SrF$_{2}$ surface with (111) orientation, reaction Sr(PEt3)* + 2 F* → Sr vacancy + SrF2(PEt3)(g) at a top Sr atom (originally bonded to 7 F), A = 1.29 nm² per surface cell by rev-vdW-DF2//r2SCAN+rVV10 (remark: not checked against measurements) => E$_{des}$ of the etch product 6.07 eV
bare β-Ga2O3(010), reaction GaCl3(N2H4)* + 3 H* (on O) → Ga vacancy holding 3 H + GaCl3(N2H4)(g) at a top Ga atom (originally bonded to 3 O), 1.37 nm² cell by HSE06-D3(BJ)//r2SCAN+rVV10 (remark: not checked against measurements; a state may be metastable; the surface is metastable, as it has a lower form) => E$_{des}$ of the etch product 3.90 eV
fluorinated α-Al$_{2}$O$_{3}$(0001) with 10.2 F/nm², reaction Al(N2H4)2* + 3 F* → Al vacancy + AlF3(N2H4)2(g) at a top Al atom (originally bonded to 3 F and 3 O), rebuilt surface structure, A$_{cell}$ = 1.37 nm² by HSE06-D3(BJ)//r2SCAN+rVV10 (remark: not checked against measurements; a state may be metastable; the surface has many rebuilt forms, and lower ones may exist) => E$_{des}$ of the etch product 5.90 eV
HfF$_{4}$ surface with (100) orientation, reaction Hf(NH2)* + 3 F* → Hf vacancy + HfF3(NH2)(g) at a top Hf atom (originally bonded to 6 F), A = 1.52 nm² per surface cell by ωB97M-V//r2SCAN+rVV10 (remark: not checked against measurements) => E$_{des}$ of the etch product 4.12 eV
fluorinated rutile SnO$_{2}$(110) (9.3 F/nm²), reaction Sn(NH2)4* → Sn vacancy + Sn(NH2)4(g) at a top Sn atom (originally bonded to 5 O and 1 F), A = 1.29 nm² per surface cell by RPBE//r2SCAN+rVV10 (remark: not checked against measurements; a state is an ion pair, not a neutral adsorbed molecule; a state may be metastable; sensitive to the slab's thickness) => E$_{des}$ of the etch product 2.19 eV
YF3(010), reaction YBr* + 2 F* → Y vacancy + YF2Br(g) at a top Y atom (originally bonded to 8 F), 1.66 nm² cell by r2SCAN+rVV10 (remark: not checked against measurements) => E$_{des}$ of the etch product 6.43 eV
fluorinated bixbyite Y2O3(111), with 3.1 F per nm², reaction Y(OCH3)3* → Y vacancy + Y(OCH3)3(g) at a top Y atom (originally bonded to 3 O and 3 F), 1.94 nm² cell by HSE06-D3(BJ)//r2SCAN+rVV10 (remark: not checked against measurements) => E$_{des}$ of the etch product 8.77 eV
α-AlF3(01-12) at its fivefold site, reaction Al(CF3COO)3* → Al vacancy + Al(CF3COO)3(g) at a top Al atom (originally bonded to 5 F), 1.92 nm² cell by ωB97M-V//r2SCAN+rVV10 (remark: not checked against measurements; a state may be metastable) => E$_{des}$ of the etch product 5.36 eV